Calculated properties

At the r2SCAN meta-GGA level, Ti3Ru6AlSi2 (Fddd) shows a density of 8.57 g/cm³, an energy above competing phases of -5 meV/atom, a cohesive energy of 6.33 eV/atom and a states at Fermi level of 0.43 per eV per atom. At the r2SCAN meta-GGA level, NaLuPt6Ag2B2 (R3m) shows a density of 13.82 g/cm³, an energy above competing phases of 52 meV/atom, a cohesive energy of 5.35 eV/atom and a states at Fermi level of 0.19 per eV per atom.